DFT results

LDA gives Cu₂NiAlTe₄ (space group No. 121) (remark: doubtful: it includes the strain energy of another functional's geometry) an E_form of -0.13 eV atom⁻¹. HSE06 predicts that BaCuAlSi₂ (space group No. 119) (remark: doubtful: it includes the strain energy of another functional's geometry) has an E_form of -0.32 eV atom⁻¹. LDA predicts that In3SeF7 (space group P3m1) (remark: doubtful: it includes the strain energy of another functional's geometry) has an E_form of -2.24 eV atom⁻¹. MACE-MPA-0 (machine-learned potential) predicts that Y₃ScAl₂N₆ (space group No. 12) has an E_form of -1.40 eV atom⁻¹. r2SCAN+D3(BJ)+SOC gives Cu2SiTe4 (space group I-42m) (remark: doubtful: it includes the strain energy of another functional's geometry) an E_form of -0.04 eV atom⁻¹. PBEsol predicts that CaY₅Ag₃ (space group No. 38) has an E_form of -0.15 eV atom⁻¹. HSE06 gives CdHgZn8Se6Te4 (space group C2) an E_form of -0.69 eV atom⁻¹. PET-OMat-S (machine-learned potential) gives Hf₆Ga₂N (space group No. 225) an E_form of -0.58 eV atom⁻¹. r²SCAN gives FeCoNi4 (space group P3m1) an E_form of 0.00 eV atom⁻¹. mBEEF gives Sc₂SiSe (space group No. 63) (remark: doubtful: it includes the strain energy of another functional's geometry) an E_form of -1.26 eV atom⁻¹. r²SCAN predicts that Ni₇Al₃ (space group No. 12) has an E_form of -0.46 eV atom⁻¹. LDA gives Y₂CuGe₆ (space group No. 38) (remark: doubtful: it includes the strain energy of another functional's geometry) an E_form of -0.49 eV atom⁻¹. r2SCAN+rVV10 predicts that Au2Cu (space group I4/mmm) (remark: doubtful: it includes the strain energy of another functional's geometry) has an E_form of -0.05 eV atom⁻¹. HSE06 predicts that In₅As₂Sb₃ (space group No. 12) (remark: doubtful: it includes the strain energy of another functional's geometry) has an E_form of -0.03 eV atom⁻¹. LDA gives Ta2TiNb3Pt2 (space group C2) (remark: doubtful: it includes the strain energy of another functional's geometry) an E_form of -0.47 eV atom⁻¹. r²SCAN gives MgLaZn₂In (space group No. 22) an E_form of -0.43 eV atom⁻¹.